DFT results

HSE06 on r²SCAN geometries gives an H on metal at an O vacancy holding one H (charge +1) in amorphous phase of In-Ga-Zn-O with 2:1:1 cation stoichiometry (remark: such values missed their lab check, which had only other elements; a learned potential made the glass; some sites include a lasting rearrangement of the glass) an average absolute value of C_Q(²H) across 20 sites of 0.053 MHz, a ²H nuclear quadrupole coupling constant C_Q (absolute value, minimum over 20 sites) of 0.022 MHz, a maximum magnitude of the ²H quadrupolar coupling constant C_Q over 20 sites of 0.087 MHz, a SD (1σ) of abs(C_Q) for ²H over 20 sites of 0.018 MHz, a size of the quadrupole coupling C_Q of ²H (mean over the 3 sites where it's bonded to 1 Ga and 1 Zn) of 0.069 MHz and a size of the quadrupole coupling C_Q of ²H (mean over the 3 sites where it's bonded to 2 In) of 0.046 MHz. HSE gives carbon replacing oxygen in α-quartz SiO₂ (#154) (charge 0, spin 1, about C1 symmetry, nucleus: Si with 3 O at 1.61 to 1.62 Å and 1 C at 1.79 Å, 1.79 Å from the atom with the most spin, the higher in isotropic coupling's size of 2 such) (remark: the isotropic part lacks core polarization) a ²⁹Si A-tensor principal component of least magnitude of 27.7 MHz, a median-magnitude eigenvalue of A(²⁹Si) of 30.6 MHz and a silicon-29 hyperfine interaction along the principal axis of strongest coupling of 34.6 MHz. r²SCAN gives Si at the coincidence interface of Cu(111) with β-Si3N4(0001) (most stable site, one solute atom per 0.50 nm², matched at 9:1 surface cells, rotated by 0°, Si3N4 strained by -0.3% and -0.3%) (remark: an idealized interface, with no sites tried inside the Si3N4) a distance from the Si solute to the nearest N atom of 1.84 Å, a distance from the Si solute to the nearest Cu atom of 2.39 Å, a solute-to-nearest-Si distance for the Si solute of 2.49 Å, a net Bader charge of the Si solute of 0.74 e and a V_Voronoi of the Si solute of 11.7 Å3. transition-state theory on optB88-vdW//r²SCAN+rVV10 gives the reaction HfCp(NMe2)3 → Hf(C5H5)(NMe2)2* + NMe2* (HfCp(NMe2)3 = (cyclopentadienyl)tris(dimethylamido)hafnium) at a full inhibitor layer of butylamine (bound by BuNH2 → C4H10N* + ½ H2; 6.1 per nm²), less one molecule per cell, on bare W(110) (1.48 nm² cell, gas at 10 Pa) (remark: not checked against measurements; from a constrained structure, not a true saddle; the final products' energy is unknown; with estimated vibrations) a base-10 logarithm of the per-site net rate in s⁻¹ at 150 °C, assuming no competing reactions of -85.7, a base-10 logarithm of the per-site net rate in s⁻¹ at 250 °C, assuming no competing reactions of -70.7 and a base-10 logarithm of the per-site net rate in s⁻¹ at 350 °C, assuming no competing reactions of -60.5. optB88-vdW//rev-vdW-DF2 gives NO(a) → N(a) + O(a) on the (110) face of molybdenum precovered with oxygen at 10.7 atoms/nm² (1.12 nm² surface supercell) (remark: the same calculation in rev-vdW-DF2 missed its lab check on clean surfaces' barriers; the layer rearranges into a higher form than its reference, and a lower one may exist; the layer has a lower arrangement that the search missed; the barrier may be too high, as the path starts above the reactants' lowest state; no saddle was found on the path) an E_max(proposed path) − E(adsorbed reactant) of 0.35 eV and a maximum energy along the proposed path relative to the separately adsorbed products of 3.49 eV. HSE06 on r²SCAN geometries gives a hydroxyl's O at interstitial H (charge -1; with two electrons trapped on metals) in low-density a-InGaZnO₄ (ρ = 5.53 g/cm³) (remark: such values missed their lab check; a learned potential made the glass; some sites may ionize in a larger cell; some sites aren't minima in HSE06; most sites include a lasting rearrangement of the glass; most sites are probably less stable than at charge +1) a size of the quadrupole coupling C_Q of ¹⁷O (mean over the 3 sites where it's bonded to 3 In) of 5.33 MHz, a mean magnitude of the ¹⁷O quadrupolar coupling constant C_Q over the 4 sites coordinated by 1 In and 1 Ga of 6.46 MHz, a size of the quadrupole coupling C_Q of ¹⁷O (mean over the 3 sites where it's bonded to 1 In, 1 Ga and 1 Zn) of 5.45 MHz and a mean magnitude of the ¹⁷O quadrupolar coupling constant C_Q over the 3 sites coordinated by 1 In and 1 Zn of 5.83 MHz. r²SCAN gives strontium replacing hafnium in monoclinic HfO₂ (#14) (spin state with total moment 2 μB for defect charge +2 and 1 μB for defect charge +1, metastable form of the defect at charge +1) (remark: one charge would lose its carrier to a band; such energies were too low in their lab check) an Eem^vert (e⁻ capture, initial q = +2) of 3.69 eV. rev-vdW-DF2 gives CF₂ adsorbate on the clean (111) surface of rhodium (adsorbed without dissociation, 1.01/nm²) a shortest C(adsorbate)-Rh(surface) bond length of 2.03 Å. rev-vdW-DF2 gives the reaction Ru(cymene)* + O* → Ru(cyclo[C(C(CH3)2)CHCHC(CH3)CHCH])* + OH* on Ru(0001) (cymene: p-cymene) (remark: the barrier may be too low, as DFT didn't follow the whole path) a stretched C-H bond length in the TS geometry (bond breaking) of 1.52 Å, a H-O separation at the saddle point for the nascent bond of 1.10 Å, a rigid-slab imaginary frequency at the first-order saddle point, given as a positive number of 580 1/cm, a Bader charge on the adsorbate in the transition state (net) of -0.41 e and a ΔZPE‡ (forward) of -0.16 eV. DD-r²SCAN gives a vacant aluminum site in α-Al₂O₃ (spin state with total moment 2 μB for defect charge -1 and 1 μB for defect charge -2, metastable form of the defect at charge -1) (remark: such values missed their lab check) a full width at half maximum of the emission band at 0 K for electron capture at charge -1 of 0.84 eV and a FWHM at 0 K of the luminescence from hole capture by a centre of charge -2 of 0.76 eV. HSE06 ΔSCF on r²SCAN+rVV10 geometries predicts that an N atom (bonded to 3 H, and to Si of the surface) of intact adsorbed NH3 on Si(100)-p(2×2) (clean, buckled dimers) (coverage = 0.85/nm2) (remark: not checked against measurements) has a N 1s binding energy shift relative to N bonded to 3 H in gas-phase NH₃ of 1.37 eV. RPBE//rev-vdW-DF2 predicts that Cp adsorbed on Si-terminated ZrSi2(021) (axes c < a < b) (remark: the same calculation in rev-vdW-DF2 missed its lab check) has a formation energy referenced to gas-phase CH₄ and H₂ of 6.56 eV.